* Dy$_2$Ir$_2$Sn in C2/c, face: (1 0 0), rich: Sn: r²SCAN surface energy of the lowest termination of (100) at the Sn-rich limit 1.07 J/m², work function of the lowest termination of (100) at the Sn-rich limit 4.02 eV